diffusion of the interstitial O along the Σ5 (210)[001] symmetric tilt grain boundary in fluorite NiSi2; PBEsol (remark: not checked against measurements; some host atoms leave their sites in the lowest form); migration barrier (along [001]) 1.49 eV; migration barrier (along [1-20]) 1.49 eV; migration barrier in the easiest direction minus the bulk's 0.75 eV; migration barrier in the easiest direction minus the bulk's, plus the segregation energy -0.98 eV
gaseous SiH(OH)2, name: hydridodihydroxosilicon; G0W0@ωB97X-D3(BJ)//ωB97X-D3(BJ) (remark: not checked against measurements); binding energy of occupied level 7 (counted from the highest, with levels of like energy grouped) 14.1 eV; binding energy of occupied level 8 (counted from the highest, with levels of like energy grouped) 14.4 eV; binding energy of occupied level 9 (counted from the highest, with levels of like energy grouped) 14.8 eV; binding energy of occupied level 10 (counted from the highest, with levels of like energy grouped) 15.3 eV; binding energy of occupied level 11 (counted from the highest, with levels of like energy grouped) 18.0 eV; binding energy of occupied level 12 (counted from the highest, with levels of like energy grouped) 19.5 eV
wurtzite GaN (P63mc), Si on N's site, neutral, 1 unpaired electron; r2SCAN; distance from Si to Ga (the 4th nearest Ga) 2.27 Å; stretching force constant between Si and Ga (the 4th nearest Ga) 8.0 eV/Å²
MoO$_2$Cl$_2$ adsorbate on the clean (110) surface of copper, coverage 0.93 per nm², intact; r2SCAN+rVV10 (remark: partly dissociated, with a bond stretched by over 18%; at best metastable, as a reacted form is lower in r2SCAN+rVV10); shortest bond from adsorbate Mo to surface Cu 2.68 Å; shortest bond from adsorbate Cl to surface Cu 2.25 Å; shortest bond from adsorbate O to surface Cu 1.94 Å; largest change in Mo-Cl bond length on adsorption 0.425 Å; largest change in Mo-O bond length on adsorption 0.083 Å
the reaction HCN* → CH* + N* on Al-terminated Ni2Al3(10-11); harmonic transition-state theory on r2SCAN+rVV10//rev-vdW-DF2 (remark: the same calculation in rev-vdW-DF2 missed its lab check on barriers); log10 of the forward rate constant in s⁻¹ (200 °C) -1.1; log10 of the forward rate constant in s⁻¹ (300 °C) 1.4; log10 of the forward rate constant in s⁻¹ (400 °C) 3.2; log10 of the backward rate constant in s⁻¹ (300 °C, per site at unit coverages) -19.4; log10 of the reaction probability per collision from the gas (300 °C) 0.0
α-aluminium oxide (#167), complex of a chlorine substitutional on oxygen and a carbon substitutional on aluminum, in its lowest form at each charge; r2SCAN (remark: not checked against measurements); relaxation volume (charge +1, Fermi level at the valence band top) 10.8 Å³; relaxation volume (charge +1, Fermi level at the conduction band bottom) 18.7 Å³
gaseous GaBr3(OMe2), name: tribromo(dimethyl ether)gallium; G0W0@ωB97X-D3(BJ)//ωB97X-D3(BJ) (remark: not checked against measurements); binding energy of occupied level 20 (counted from the highest, with levels of like energy grouped) 33.9 eV
indium gallium zinc oxide (#160), erbium substitutional on indium, ordered model, neutral, 1e20 defects/cm³; PBEsol (partly with r2SCAN force constants) + T-matrix and Boltzmann transport (remark: the same calculation in r2SCAN missed its lab check; the real, disordered material conducts heat much less well); lattice thermal conductivity at 300 K (along c) 15.5 W/(m K)